Computed values

Rb3Mn2Cl4F3 [Imm2] by r²SCAN+U → Rb 4p electron count per atom (filled states) 6.0, band center ε_4p − E_VBM of occupied Rb states -9.10 eV, Mn 3d electron count per atom (filled states) 5.2, band center ε_3d − E_VBM of occupied Mn states -1.94 eV, Cl 3p electron count per atom (filled states) 5.7, band center ε_3p − E_VBM of occupied Cl states -1.85 eV
Ni₄Cu₅ [I4/mmm, #139] by r2SCAN meta-GGA → average volume per atom 11 Å^3/atom
Ca₂Rh₅InSi₂ [P4/mbm, #127] by r2SCAN meta-GGA → formation enthalpy -0.8 eV per atom
Ru₂ZrSi [Cmcm, #63] by r2SCAN meta-GGA → DOS at the Fermi level 0.55 per eV per atom
La₅Sn₂C₂ [Pbam, #55] by r2SCAN meta-GGA (remark: metallic, and in good metals electrons carry most of the heat) → bulk/shear modulus ratio 2.11, longitudinal elastic wave velocity (vl) 3.72 km/s, transverse sound velocity 2.00 km/s, Debye-averaged speed of sound 2.24 km/s, TD 218 K, κ_min 0.46 W/(m K)
CsPu₂Cl₆ [C2/m, #12] by r²SCAN+U → shortest Pu–Cl distance 2.79 Å, shortest Cs–Cl distance 3.50 Å
manganese pyrophosphate [P2₁/c, #14] by r²SCAN+U → average Bader volume per Mn atom 10.5 Å^3, average Bader volume per P atom 2.7 Å^3, average Bader volume per O atom 14.2 Å^3
YMg2Ni [Cmcm] by r2SCAN meta-GGA → average Bader volume per Y atom 19.4 Å^3, average Bader volume per Mg atom 11.5 Å^3, average Bader volume per Ni atom 39.5 Å^3
Cs2RbVCl6 [Fm-3m] by r²SCAN+U+rVV10 shifted to the HSE06 gap → long-wavelength index of refraction 1.67, high-frequency dielectric constant 2.80, n(589 nm) 1.70, νd 34, direct absorption onset at α = 1 μm⁻¹ 3.20 eV, calculated onset–gap separation (E_onset − E_gap) 0.14 eV
Ba₂Pd₂Zn [Immm, #71] by r2SCAN meta-GGA (remark: metallic, and in good metals electrons carry most of the heat) → bulk/shear modulus ratio 2.90, longitudinal elastic wave velocity (vl) 2.88 km/s, transverse sound velocity 1.40 km/s, Debye-averaged speed of sound 1.57 km/s, TD 157 K, κ_min 0.35 W/(m K)
Ti₄PdBi₂ [I4/mcm, #140] by r2SCAN meta-GGA → Bader partial charge averaged over Ti sites 1.11 e, Bader partial charge averaged over Pd sites -1.82 e, Bader partial charge averaged over Bi sites -1.31 e
C₁₂H₂₆Br₂N₂O₂ [P1̄, #2] by r²SCAN+rVV10 → calculated Eg^dir 5.49 eV
RbEr₂Cu₃Se₅ [Cmcm, #63] by r2SCAN meta-GGA → band center ε_4p − E_VBM of occupied Se states -3.25 eV
Ca₃Mg₃Zn₂ [P6̄2m, #189] by r2SCAN meta-GGA → partial DOS of Ca 3d states at EF per eV and Ca atom 0.78, partial DOS of Zn 3d states at EF per eV and Zn atom 0.005
Ca₆CoN₅ [P6₃/mcm, #193] by r2SCAN meta-GGA → m*_DOS (electrons) 17 mₑ, electron effective density of states (Nc) at room temperature 1.7e+21 cm⁻³, CB1–CB2 separation within the CBM spin channel 0.00 eV, hole effective mass mh* 3.8 mₑ, hole DOS effective mass 5.5 mₑ, Nv at room temperature 3.2e+20 cm⁻³
Cs₄Zr₃Se₁₄ [C2/c, #15] by r²SCAN+rVV10 → me* at 16° from the (100) plane normal 0.51 mₑ, me* at 16° from c 17 mₑ, electron effective mass along the b axis 26 mₑ
(NH4)2Cu(PO3F)2·2H2O [C2/m] by r²SCAN+rVV10 → shortest H–O distance 0.98 Å, shortest N–H distance 1.02 Å, shortest P–O distance 1.51 Å, shortest P–F distance 1.59 Å, shortest Cu–O distance 1.97 Å
CaScAuSn [F4̄3m, #216] by r2SCAN meta-GGA → DOS at the Fermi level 0.46 per eV per atom
VMo₈ [I4/mmm, #139] by r2SCAN meta-GGA → real part of the relative permittivity at 633 nm -0.94, imaginary part of the dielectric constant at a wavelength of 633 nm 29
Ba3LaNb2O9 [P-3m1] by r2SCAN meta-GGA → ⟨μ_spin(Nb)⟩ including induced moments 0.12 Bohr magnetons
C₆H₁₀MnN₈O [P1̄, #2] by r²SCAN+rVV10 → electron effective mass at 12° from [111̄] 2.1 mₑ, electron effective mass at 3° from [11̄1̄] 4.2 mₑ
Ba₂Rh₅Ga₄ [Fmmm, #69] by r2SCAN meta-GGA → reflectance (λ = 450 nm) 44 %, reflectance (λ = 550 nm) 49 %, reflectance (λ = 633 nm) 53 %, reflectance (λ = 650 nm) 54 %
Ag2TiO3 [C2/c] by HSE06 hybrid DFT → calculated Eg^dir 2.70 eV, calculated band gap with SOC 2.61 eV
Zr11Pt4Zn9 [Cmmm] by r2SCAN meta-GGA → DOS at the Fermi level 0.52 per eV per atom